| crystal | symmetry | functional | density ρ [g/cm^3] | E_hull (compound itself excluded from the hull) [meV per atom] | atomization energy per atom [eV per atom] |
|---|---|---|---|---|---|
| Na3RhTe6 | R-3c, no. 167 | r2SCAN+rVV10 | 5.40 | 111 | 2.98 |